DFT results

When antifluorite Li2Se (space group Fm-3m) is calculated with r2SCAN meta-GGA, the calculated max. energy gap near EF is 3.450 eV and the calculated gap between the highest occupied and lowest unoccupied levels is 3.450 eV.